At the GFN1-xTB (tight binding) level, InGaAlAs₃ (space group #156) shows a B0 of 61 GPa.
At the PET-MAD-S 1.6 (machine-learned potential) level, Pb₂SSe (space group #129) (remark: doubtful: it includes the strain energy of another functional's geometry) shows a formation enthalpy of -0.7 eV per atom.